NbMn8Ru3 (space group P3m1), neutral Mn vacancy (site 1 of 4), 36-atom cell, from the pure elements / SCAN+rVV10 (remark: doubtful: it includes the strain energy of another functional's geometry) / formation energy: 2.32 eV